Computed values

Li$_6$MoN$_4$ (space group P4$_2$/nmc), at 600 K
functional: r2SCAN
a-axis lattice thermal conductivity of a single 100 nm grain: 3.8 W/m·K
b-axis lattice thermal conductivity of a single 100 nm grain: 3.8 W/m·K
κ$_L$ along c in a single 100 nm grain: 4.0 W/m·K

Nd$_2$SiO$_4$Se (space group Pbcm), at 600 K
functional: r2SCAN
a-axis lattice thermal conductivity of a single 100 nm grain: 1.2 W/m·K
b-axis lattice thermal conductivity of a single 100 nm grain: 1.6 W/m·K
κ$_L$ along c in a single 100 nm grain: 1.1 W/m·K

YBi2FeO6 (space group R3), at 300 K
functional: r²SCAN+U
a-axis lattice thermal conductivity of a single 100 nm grain: 1.6 W/m·K
b-axis lattice thermal conductivity of a single 100 nm grain: 1.6 W/m·K
κ$_L$ along c in a single 100 nm grain: 1.4 W/m·K

CrPSe$_3$S (space group C2/m), at 600 K
functional: r²SCAN+rVV10
a-axis lattice thermal conductivity of a single 100 nm grain: 2.4 W/m·K
b-axis lattice thermal conductivity of a single 100 nm grain: 1.6 W/m·K
κ$_L$ along c in a single 100 nm grain: 0.39 W/m·K

KSrBe$_2$(BO$_3$)$_2$F (space group P6$_3$/m), at 300 K
functional: r2SCAN
a-axis lattice thermal conductivity of a single 100 nm grain: 2.8 W/m·K
b-axis lattice thermal conductivity of a single 100 nm grain: 2.8 W/m·K
κ$_L$ along c in a single 100 nm grain: 1.3 W/m·K

La$_6$WO$_{12}$ (space group R-3), at 300 K
functional: r2SCAN
a-axis lattice thermal conductivity of a single 100 nm grain: 2.4 W/m·K
b-axis lattice thermal conductivity of a single 100 nm grain: 2.4 W/m·K
κ$_L$ along c in a single 100 nm grain: 2.7 W/m·K

Al$_4$SnO$_7$ (space group Pmn2$_1$), at 600 K
functional: r2SCAN
a-axis lattice thermal conductivity of a single 100 nm grain: 2.5 W/m·K
b-axis lattice thermal conductivity of a single 100 nm grain: 3.2 W/m·K
κ$_L$ along c in a single 100 nm grain: 3.3 W/m·K

As2O5 (space group P41212), at 300 K
functional: r2SCAN
a-axis lattice thermal conductivity of a single 100 nm grain: 2.5 W/m·K
b-axis lattice thermal conductivity of a single 100 nm grain: 2.5 W/m·K
κ$_L$ along c in a single 100 nm grain: 6.8 W/m·K

Ba$_2$SrIn$_2$As$_4$ (space group C2/m), at 300 K
functional: r²SCAN+rVV10
a-axis lattice thermal conductivity of a single 100 nm grain: 0.97 W/m·K
b-axis lattice thermal conductivity of a single 100 nm grain: 1.8 W/m·K
κ$_L$ along c in a single 100 nm grain: 0.88 W/m·K

La$_2$Ag$_2$O$_2$TeSe (space group P4mm), at 300 K
functional: r2SCAN
a-axis lattice thermal conductivity of a single 100 nm grain: 1.7 W/m·K
b-axis lattice thermal conductivity of a single 100 nm grain: 1.7 W/m·K
κ$_L$ along c in a single 100 nm grain: 0.41 W/m·K

CsZn4(BO3)3 (space group P2/c), T = 600 K
functional: r2SCAN
a-axis lattice thermal conductivity of a single 100 nm grain: 0.84 W/m·K
b-axis lattice thermal conductivity of a single 100 nm grain: 1.2 W/m·K
κ$_L$ along c in a single 100 nm grain: 0.81 W/m·K

BiMgO$_2$F (space group P4mm), at 300 K
functional: r²SCAN+rVV10
a-axis lattice thermal conductivity of a single 100 nm grain: 5.6 W/m·K
b-axis lattice thermal conductivity of a single 100 nm grain: 5.6 W/m·K
κ$_L$ along c in a single 100 nm grain: 1.7 W/m·K

Cu2ZnSiTeS3 (space group Cm), at 300 K
functional: r2SCAN
a-axis lattice thermal conductivity of a single 100 nm grain: 2.6 W/m·K
b-axis lattice thermal conductivity of a single 100 nm grain: 2.3 W/m·K
κ$_L$ along c in a single 100 nm grain: 2.4 W/m·K

KNdTe$_2$ (space group R-3m), at 300 K
functional: r²SCAN+rVV10
a-axis lattice thermal conductivity of a single 100 nm grain: 2.8 W/m·K
b-axis lattice thermal conductivity of a single 100 nm grain: 2.8 W/m·K
κ$_L$ along c in a single 100 nm grain: 1.4 W/m·K

LiSrAlF$_6$ (space group P-31c), at 300 K
functional: r2SCAN
a-axis lattice thermal conductivity of a single 100 nm grain: 1.9 W/m·K
b-axis lattice thermal conductivity of a single 100 nm grain: 1.9 W/m·K
κ$_L$ along c in a single 100 nm grain: 2.1 W/m·K

MgB$_4$O$_7$ (space group Cmcm), at 600 K
functional: r2SCAN
a-axis lattice thermal conductivity of a single 100 nm grain: 9.5 W/m·K
b-axis lattice thermal conductivity of a single 100 nm grain: 9.1 W/m·K
κ$_L$ along c in a single 100 nm grain: 13 W/m·K

Ti2Ni2AlSb (space group I-42d), at 300 K
functional: r2SCAN
a-axis lattice thermal conductivity of a single 100 nm grain: 7.1 W/m·K
b-axis lattice thermal conductivity of a single 100 nm grain: 7.1 W/m·K
κ$_L$ along c in a single 100 nm grain: 6.2 W/m·K

W$_3$MoSe$_2$S$_6$ (space group P3m1), at 600 K
functional: r²SCAN+rVV10
a-axis lattice thermal conductivity of a single 100 nm grain: 28 W/m·K
b-axis lattice thermal conductivity of a single 100 nm grain: 28 W/m·K
κ$_L$ along c in a single 100 nm grain: 0.21 W/m·K

Cs4Mn2PdF12 (space group I41/amd), at 300 K
functional: r²SCAN+U
a-axis lattice thermal conductivity of a single 100 nm grain: 0.73 W/m·K
b-axis lattice thermal conductivity of a single 100 nm grain: 0.73 W/m·K
κ$_L$ along c in a single 100 nm grain: 0.49 W/m·K

YScO2Se (space group P21/m), at 600 K
functional: r2SCAN
a-axis lattice thermal conductivity of a single 100 nm grain: 1.9 W/m·K
b-axis lattice thermal conductivity of a single 100 nm grain: 4.3 W/m·K
κ$_L$ along c in a single 100 nm grain: 2.8 W/m·K

Al$_5$P$_3$Se$_3$ (space group Pmm2), at 300 K
functional: r2SCAN
a-axis lattice thermal conductivity of a single 100 nm grain: 15 W/m·K
b-axis lattice thermal conductivity of a single 100 nm grain: 4.4 W/m·K
κ$_L$ along c in a single 100 nm grain: 5.9 W/m·K

kermesite (Sb$_2$OS$_2$), at 300 K
functional: r²SCAN+rVV10
a-axis lattice thermal conductivity of a single 100 nm grain: 1.0 W/m·K
b-axis lattice thermal conductivity of a single 100 nm grain: 3.6 W/m·K
κ$_L$ along c in a single 100 nm grain: 0.86 W/m·K

MnRhTeO$_6$ (space group P-31c), at 300 K
functional: r²SCAN+U
remark: metallic, and in good metals electrons carry most of the heat; the lattice part leaves out scattering by electrons, so may be too high
a-axis lattice thermal conductivity of a single 100 nm grain: 8.1 W/m·K
b-axis lattice thermal conductivity of a single 100 nm grain: 8.1 W/m·K
κ$_L$ along c in a single 100 nm grain: 3.6 W/m·K

SrCuP2O7 (space group P21/c), at 600 K
functional: r2SCAN
a-axis lattice thermal conductivity of a single 100 nm grain: 1.1 W/m·K
b-axis lattice thermal conductivity of a single 100 nm grain: 1.6 W/m·K
κ$_L$ along c in a single 100 nm grain: 1.5 W/m·K

MgGe(PO4)2 (space group C2/m), at 300 K
functional: r2SCAN
a-axis lattice thermal conductivity of a single 100 nm grain: 6.5 W/m·K
b-axis lattice thermal conductivity of a single 100 nm grain: 9.6 W/m·K
κ$_L$ along c in a single 100 nm grain: 4.4 W/m·K

CmTeCl (space group P4/nmm), at 600 K
functional: r²SCAN+rVV10
a-axis lattice thermal conductivity of a single 100 nm grain: 1.7 W/m·K
b-axis lattice thermal conductivity of a single 100 nm grain: 1.7 W/m·K
κ$_L$ along c in a single 100 nm grain: 0.95 W/m·K

LuScO$_3$ (space group P6$_3$cm), at 300 K
functional: r2SCAN
a-axis lattice thermal conductivity of a single 100 nm grain: 5.9 W/m·K
b-axis lattice thermal conductivity of a single 100 nm grain: 5.9 W/m·K
κ$_L$ along c in a single 100 nm grain: 4.2 W/m·K

YBiTe$_3$ (space group P2$_1$/m), at 300 K
functional: r²SCAN+rVV10
a-axis lattice thermal conductivity of a single 100 nm grain: 0.60 W/m·K
b-axis lattice thermal conductivity of a single 100 nm grain: 1.4 W/m·K
κ$_L$ along c in a single 100 nm grain: 0.64 W/m·K

AgNiPd$_2$O$_6$ (space group C2/m), at 300 K
functional: r²SCAN+U
a-axis lattice thermal conductivity of a single 100 nm grain: 7.5 W/m·K
b-axis lattice thermal conductivity of a single 100 nm grain: 7.7 W/m·K
κ$_L$ along c in a single 100 nm grain: 1.6 W/m·K

CuSbS$_3$ (space group R-3), at 600 K
functional: r²SCAN+rVV10
a-axis lattice thermal conductivity of a single 100 nm grain: 4.6 W/m·K
b-axis lattice thermal conductivity of a single 100 nm grain: 4.6 W/m·K
κ$_L$ along c in a single 100 nm grain: 0.66 W/m·K

monazite NdPO$_4$, at 300 K
functional: r2SCAN
a-axis lattice thermal conductivity of a single 100 nm grain: 3.3 W/m·K
b-axis lattice thermal conductivity of a single 100 nm grain: 2.6 W/m·K
κ$_L$ along c in a single 100 nm grain: 3.0 W/m·K

GaPSe4 (space group I-4), at 300 K
functional: r²SCAN+rVV10
a-axis lattice thermal conductivity of a single 100 nm grain: 2.0 W/m·K
b-axis lattice thermal conductivity of a single 100 nm grain: 2.0 W/m·K
κ$_L$ along c in a single 100 nm grain: 2.9 W/m·K